formula  space group  system  functional  remark  result
CdI2-type nickel dioxide  -  uniaxially strained by +1.6% along [1-100], zero transverse strain  SevenNet-0+D3(BJ) (machine-learned potential)  without LO-TO splitting  highest Γ-point phonon frequency 512 cm^-1
CdPbSSe  P-6m2  -  r2SCAN+rVV10  -  mass density 7.292 g cm⁻³; mean NN distance 2.866 angstrom; unit-cell parameter a 4.029 angstrom; length of lattice vector c 13.95 angstrom; ⟨d⟩ from the Cd site to its 7 NNs 2.851 angstrom